Simulation summary

Rb2MoO2S2 [C2/c] was studied in r²SCAN+rVV10, where its bulk modulus K equals 20 GPa.
LiNi2RhO6 [Cm] was studied in r²SCAN, where its maximum on-site magnetic moment equals 0.76 μB, its magnetisation μ_0M equals 0.00 T, its Fermi-level spin polarization magnitude equals 100 % and its ferromagnetic stabilization energy relative to the lowest competing magnetic order equals -32.7 meV per magnetic atom.
Within r²SCAN, CrRu [Cmcm] is found to have a formation energy per atom of 0.16 eV per atom.
Within r²SCAN+U, NaCrTcO4 [P1] is found to have a formation energy per atom of -2.04 eV per atom.